DFT results

3C-SiC (space group No. 216), Be substituting for Si, 3C polytype, charge -1, spin 1/2, about C3v symmetry, nucleus: Si with 4 C at 1.88 to 1.89 Å, 3.47 Å from the atom with the most spin, mean of 3 alike / r2SCAN on HSE06 geometries (remark: the isotropic part lacks core polarization) / ²⁹Si isotropic hyperfine coupling constant 3.61 MHz / silicon-29 dipolar hyperfine coupling constant (A∥ − A_iso)/2 -0.35 MHz
zinc-blende SiGe (space group F-43m), Pd on Si's site, an ordered alloy, charge -1, spin 1/2, about C1 symmetry, nucleus: Si with 4 Ge at 2.40 to 2.41 Å, 3.79 Å from the atom with the most spin / HSE06 (remark: not the lowest state that a search found; the ground state is unsure; sensitive to the k-mesh; rough, as it's sensitive to the k-mesh; the isotropic part lacks core polarization) / ²⁹Si isotropic hyperfine coupling constant -37.2 MHz / silicon-29 dipolar hyperfine coupling constant (A∥ − A_iso)/2 -4.35 MHz
Si, substitutional Ag impurity next to an interstitial H atom, charge 0, spin 1, about C3v symmetry, nucleus: Si with 4 Si at 2.34 to 2.36 Å, 5.81 Å from the atom with the most spin, mean of 3 alike / r2SCAN on HSE06 geometries (remark: not fully relaxed; the isotropic part lacks core polarization) / ²⁹Si isotropic hyperfine coupling constant -4.19 MHz / silicon-29 dipolar hyperfine coupling constant (A∥ − A_iso)/2 -0.68 MHz
β-Si3N4, Pd substituting for Si, charge -2, spin 1, about Cs symmetry, nucleus: Si with 4 N at 1.64 to 1.77 Å, 2.95 Å from the atom with the most spin, mean of 2 alike / PBEsol on HSE06 geometries (remark: the isotropic part lacks core polarization) / ²⁹Si isotropic hyperfine coupling constant -3.24 MHz / silicon-29 dipolar hyperfine coupling constant (A∥ − A_iso)/2 -0.59 MHz
alpha-quartz SiO2 (space group P3221), As on Si's site next to Sn on Si's site, charge 0, spin 1/2, about C1 symmetry, nucleus: Si with 4 O at 1.60 to 1.63 Å, 3.18 Å from the atom with the most spin / r2SCAN on HSE06 geometries (remark: this charge is never the stable one; the isotropic part lacks core polarization) / ²⁹Si isotropic hyperfine coupling constant -5.80 MHz / silicon-29 dipolar hyperfine coupling constant (A∥ − A_iso)/2 -2.18 MHz
rutile GeO2, Al substituting for Ge next to Si substituting for Ge, charge 0, spin 1/2, about Cs symmetry, nucleus: Si with 6 O at 1.75 to 1.94 Å, part of the defect, 1.94 Å from the atom with the most spin / HSE06 (remark: the isotropic part lacks core polarization) / ²⁹Si isotropic hyperfine coupling constant 14.7 MHz / silicon-29 dipolar hyperfine coupling constant (A∥ − A_iso)/2 -0.36 MHz
HfSiO4 (space group I41/amd), F on O's site next to N on O's site, charge -1, spin 1/2, about Cs symmetry, nucleus: Si with 1 N at 1.63 Å, 2 O at 1.65 Å and 1 Si at 2.64 Å, with the most spin / PBEsol on HSE06 geometries (remark: this charge is never the stable one; the isotropic part lacks core polarization) / ²⁹Si isotropic hyperfine coupling constant -503 MHz / silicon-29 dipolar hyperfine coupling constant (A∥ − A_iso)/2 -42.0 MHz